Computed values

crystal, space group, method, result
Hf2Co3Si4, Pbcn, r2SCAN, states at the Fermi level per eV per atom of its element (Hf 5d) 0.72; states at the Fermi level per eV per atom of its element (Co 3d) 0.70; states at the Fermi level per eV per atom of its element (Si 3p) 0.16
Ca2PdCu3Ga4, P-4m2, r2SCAN, interband ε2 (3 eV) 4.4; interband ε2 (5 eV) 6.0
rubidium carnallite (RbMgCl3·6H2O), -, r²SCAN shifted to the HSE06 gap, refractive index at long wavelengths 1.50; electronic permittivity 2.24; refractive index at 589 nm 1.51; birefringence at long wavelengths 0.024; birefringence at 589 nm 0.024; Abbe number 57
Nb6VAl, Pm-3, r2SCAN, site moments (V) 1.22 μB
C20H24CuN18O8, P-1, r²SCAN+rVV10, nearest neighbours (Cu–N) 1.98 Å
Cs3CdGe2Br9, P-3m1, r²SCAN+rVV10, field gradient Vzz (Cd) -0.056 ×10²¹ V/m²; field gradient's asymmetry (Cd) 0.00; field gradient Vzz (Ge) -0.087 ×10²¹ V/m²; field gradient's asymmetry (Ge) 0.00; quadrupole coupling size (Ge) 0.414 MHz; highest NQR line (Ge) 0.069 MHz
Ca4Ni3Ga, Pmm2, r2SCAN, plasma frequency 3.14 eV; rms Fermi velocity 3.82 ×10⁵ m/s; resistivity times mean free path 21.2 ×10⁻¹⁶ Ω m²; lowest plasma frequency 1.38 eV; highest plasma frequency 4.08 eV; resistivity times mean free path along best axis 12.0 ×10⁻¹⁶ Ω m²
YCr2SiC, Cmcm, r2SCAN, mean Bader charge (Y) 1.82 e; mean Bader charge (Cr) 0.60 e; mean Bader charge (Si) -1.33 e; mean Bader charge (C) -1.69 e
BaPt3Ga4, P4/mmm, r2SCAN, states at the Fermi level per eV per atom of its element (Ba 5d) 0.51; states at the Fermi level per eV per atom of its element (Pt 5d) 0.26; states at the Fermi level per eV per atom of its element (Ga 4s) 0.070; states at the Fermi level per eV per atom of its element (Ga 4p) 0.38
Ca3Ga2Al4, C2/m, r2SCAN, mean interband ε2 from 800 to 2500 nm 31
TiPd4Zn2Sn, P4/mmm, r2SCAN, plasma frequency 4.88 eV; rms Fermi velocity 4.88 ×10⁵ m/s; resistivity times mean free path 10.8 ×10⁻¹⁶ Ω m²; lowest plasma frequency 4.78 eV; highest plasma frequency 4.93 eV; resistivity times mean free path along best axis 10.3 ×10⁻¹⁶ Ω m²
Ti4VO8, P1, r²SCAN+U shifted to the HSE06 gap, calculated onset above band gap 0.21 eV; onset of direct absorption at 10 per μm 1.63 eV; direct absorption at 589 nm 30 per μm; efficiency of an ideal solar cell 0.5 μm thick by direct absorption 26.9 %
scandium oxyfluoride, Pmmn, r²SCAN+rVV10, nearest neighbours (Sc–O) 2.05 Å; nearest neighbours (Sc–F) 2.10 Å
TiNb2Au, P4mm, r2SCAN, states at the Fermi level per eV per atom of its element (Ti 3d) 1.09; states at the Fermi level per eV per atom of its element (Nb 4d) 0.86; states at the Fermi level per eV per atom of its element (Au 5d) 0.17
Zr2V3Ni, P63/mmc, r2SCAN, formation energy -0.1 eV per atom
Mg4In3, P63/m, r2SCAN, interband ε2 (3 eV) 3.9; interband ε2 (5 eV) 0.86